Simulation summary

tetragonal Hf2TiGe2 (space group P4/mbm)
functional: optB88-vdW
formation energy: -0.6 eV/atom

cubic Ba2SrMnO6 (space group Fm-3m)
functional: PBEsol+DMFT
calculated band-gap energy: 0.0 eV

monoclinic SrCu3 (space group C2/m)
functional: r²SCAN
a: 9.248 Å
cell parameter along the b axis: 5.337 Å
lattice constant c: 8.996 Å

(111) cubic CuSn2 surface (space group Fm-3m), 11.1 Å film
functional: HSE06
calculated band-gap energy: 0.0 eV

monoclinic Zr2SSeTe2 (space group Pm), 2D form, 4 layers
functional: N12
remark: doubtful
E_vac − EF: 4.5 eV

Pd2AsSe (space group P21/c), neutral Se interstitial, 32-atom cell
functional: HSE06
D(E) averaged from about 0.4 eV below to about 0.4 eV above EF: 0.346 states/eV per atom

(110) cubic Fr3IrF6 surface (space group Fm-3m), 13.6 Å film
functional: HSE06
remark: doubtful: the cells may differ in a second way, such as a distortion that only some of them made, so their differences needn't come from the stated change
IP: 4.4 eV

orthorhombic Sc2Te3 (space group Immm), neutral Sc vacancy defect (VSc), 45-atom cell, Te-rich
functional: HSE06
remark: doubtful: it includes the strain energy of another functional's geometry
formation energy: 1.9 eV

cubic Ba3AlO (space group Pm-3m)
functional: r²SCAN
V/N: 33 Å³/atom

(001) monoclinic YAu3Ga2 surface (space group C2/m), 12.7 Å film
functional: PBEsol
D(E) averaged from about 0.2 eV below to about 0.2 eV above EF: 0.454 states/eV per atom

cotunnite HfO2 (space group Pnma), Ag substituting for Hf, 25% Ag
functional: HSE06
calculated largest energy gap near the Fermi level: 2.825 eV
calculated occupied-unoccupied gap: 0.000 eV
measured: undoped HfO2 (monoclinic, P21/c): band gap = 5.8 eV

(0001) hexagonal Au2Ga2Sn surface (space group P63/mmc), 12.8 Å film
functional: HSE06
remark: doubtful
D(E) averaged from about 0.2 eV below to about 0.2 eV above EF: 0.359 states/eV per atom

CaLa2Ir, slab cut parallel to the (11-20) plane, about 8 Å thick (on the ordered crystal's own axes), with Sr for the outermost Ca
functional: HSE06
E_vac − EF: 2.8 eV

(100) orthorhombic La3GeS2 surface (space group Immm), 8.5 Å film
functional: r2SCAN+rVV10
E_vac − EF: 2.7 eV

(10-10) D019 Ti3Sn surface, 15.2 Å film
functional: rev-vdW-DF2
D(E) averaged from about 0.2 eV below to about 0.2 eV above EF: 1.359 states/eV per atom

tetragonal Zr2PdAu (space group P4/mmm), neutral Au vacancy defect (VAu), 32-atom cell
functional: HSE06
D(E) averaged from about 0.4 eV below to about 0.4 eV above EF: 0.856 states/eV per atom

orthorhombic Sc2GaAl2N5 (space group Imm2), neutral interstitial Ga (Ga_i), 50-atom cell, from the pure elements
functional: PBEsol
formation energy: 6.0 eV

CuInTe2 (space group I-42d), Ti substituting for In, 1 in 10
functional: PET-OMat-S (machine-learned potential)
substitutional energy: 0.1 eV

rhombohedral Mn2Cr3AlSe8 (space group R-3m)
functional: r²SCAN
formation energy: -0.9 eV/atom

tetragonal CuNiCo6Al4 (space group I4/mmm)
functional: PBEsol
remark: doubtful: the cell and its end members may not have kept one structure
CuCo3Al2–NiCo3Al2 mixing energy (P4/mmm endmembers as reference): 1.776 meV atom⁻¹

(010) orthorhombic WAs2 surface (space group Cmc21), 5.9 Å film
functional: PBEsol
E_vac − EF: 4.9 eV

monoclinic Ir2In5 (space group C2/c)
functional: PET-OMAD-S (machine-learned potential)
formation energy: -0.1 eV/atom

(100) tetragonal LaIr2In2 surface (space group I4/mmm), 6.4 Å film
functional: r²SCAN
nearest-neighbor distance averaged over all atoms: 2.705 Å
film thickness (nucleus to nucleus): 4.708 Å
separation of the closest pair of atoms: 2.429 Å

monoclinic InAl3P2Sb2 (space group C2)
functional: HSE06
calculated band-gap energy: 1.8 eV